AlBrI2 on aluminum-terminated D0₂₃-structured ZrAl3(110) / detailed balance with unit sticking on r2SCAN+rVV10//rev-vdW-DF2 (remark: the same calculation in rev-vdW-DF2 missed its lab check on binding energies; some starts fell apart, so it may be short-lived) / log10 of the desorption rate constant in s⁻¹ (200 °C): -10.1 / log10 of the desorption rate constant in s⁻¹ (300 °C): -5.4 / log10 of the desorption rate constant in s⁻¹ (400 °C): -2.1